Calculated properties

Task: estimate the B2GP-PLYP-D3(BJ)//ωB97X-D3(BJ) result for the SiH3⁺ + NSi2H6 + 2e⁻ channel in electron ionization of gas-phase SiH3(NSi2H6) (remark: not checked against measurements).
Answer: thermodynamic threshold energy at 0 K 12.72 eV

Q: What does B2GP-PLYP-D3(BJ)//ωB97X-D3(BJ) give for the gas-phase dissociative ionization e⁻ + SnCl(NMe2) → Sn(NMe2)⁺ + Cl + 2 e⁻ (remark: not checked against measurements)?
A: The thermodynamic threshold energy at 0 K is 10.36 eV.